Calculated properties

| compound | case | functional | remark | electronic contribution to the permittivity along a | ε$_{∞}$ (E ∥ b) | electronic (ion-clamped) permittivity along c |
|---|---|---|---|---|---|---|
| TiO$_{2}$:Ge (rutile, 1 Ge_Ti in 8 f.u.) | (001)-oriented film under 0% epitaxial strain, C2/m symmetry, axes of the ideal rutile cell, a ≤ b | PBEsol | the same calculation in PBEsol on the r2SCAN+rVV10 structure missed its lab check | 6.76 | 6.76 | 8.14 |